{"compound": "WN", "space_group": "I4/mmm", "method": "GGA-PBE", "lattice parameter along the a axis [angstrom]": 2.834, "c-axis lattice parameter [angstrom]": 12.25, "ρ [g/cc]": 13.36, "average nearest-neighbour interatomic distance [angstrom]": 2.090, "minimum first-shell coordination distance d_min of W [angstrom]": 2.090, "maximum first-shell bond length around tungsten [angstrom]": 2.090, "lab value": "WN (phase not stated): density = 15940 kg/m³"}
{"compound": "Hf3CN2", "space_group": "C2/m, no. 12", "system": "biaxially strained by -1% in the (001) plane", "method": "AM05", "D(E) averaged from about 0.4 eV below to about 0.4 eV above E_F [states/eV per atom]": 0.243, "E(ε) − E(0) [meV atom⁻¹]": 4.632, "average in-plane stress (tensile positive) [GPa]": -6.677}
{"compound": "SrZrSi2", "space_group": "Amm2, no. 38", "system": "biaxially strained by +0.5% in the (001) plane", "method": "GGA-PBE", "remark": "doubtful: it includes the strain energy of another functional's geometry", "E(ε) − E(0) [meV atom⁻¹]": -0.996}
{"compound": "ScTaO4", "space_group": "Pc, no. 7", "method": "GGA-PBEsol", "calculated bandgap [eV]": 2.95}
{"compound": "VSiC2", "space_group": "P63mc, no. 186", "method": "PET-OMat-S (machine-learned potential)", "arithmetic mean of the Voigt and Reuss shear moduli [GPa]": 80.90, "VRH Young's modulus [GPa]": 212.7, "elastic stiffness constant C11 [GPa]": 337.5, "elastic stiffness constant C12 [GPa]": 108.3, "elastic stiffness constant C13 [GPa]": 123.2, "elastic stiffness constant C33 [GPa]": 333.9}
{"compound": "Ba2InSbO6", "space_group": "P4/mmm, no. 123", "method": "GGA-PBEsol", "cell volume per atom [A^3/atom]": 14.4}
{"compound": "Ag2Cu2Al3", "space_group": "I4mm, no. 107", "system": "biaxially strained by +1% in the (001) plane", "method": "r²SCAN", "cell volume per atom [A^3/atom]": 14.6}
{"compound": "tetragonal ZrO2", "system": "+1.5% axial strain in the [110] direction", "method": "GGA-PBEsol", "avg. transverse strain ε_T [%]": -0.284}
{"compound": "Co3Pd", "space_group": "Imm2", "system": "spins ferromagnetic", "method": "GGA-PBE", "remark": "doubtful: it includes the strain energy of another functional's geometry", "heat of formation [eV/atom]": 0.09}
{"compound": "rocksalt NbC", "method": "GGA-PBEsol", "elastic stiffness constant C44 [GPa]": 181.8, "polycrystalline Poisson's ratio ν (Hill average)": 0.219, "isotropic aggregate V_P [km/s]": 8.835, "polycrystalline shear wave velocity [km/s]": 5.299, "Debye temperature from elastic constants [K]": 784.9, "lab value": "C44 = 150 GPa (rock salt, single crystal), Poisson's ratio = 0.21 (fcc), Debye temperature = 742 K (from elastic constants, per gram-atom of alloy)"}
{"compound": "Cd2HgZnTe4", "space_group": "P3m1, no. 156", "system": "ordered, space group P3m1, 30% unlike pairs", "method": "r²SCAN", "ρ [g/cc]": 6.176, "average nearest-neighbour interatomic distance [angstrom]": 2.770, "lattice parameter along the a axis [angstrom]": 4.549, "c-axis lattice parameter [angstrom]": 30.04}
{"compound": "Mn2ZnHgSb4", "space_group": "P-3m1", "method": "r²SCAN", "remark": "not the ground state", "D(E) averaged from about 0.4 eV below to about 0.4 eV above E_F [states/eV per atom]": 0.461, "spin polarization near E_F [%]": -23.32, "largest local spin magnetic moment μ_spin [μ_B]": 3.372}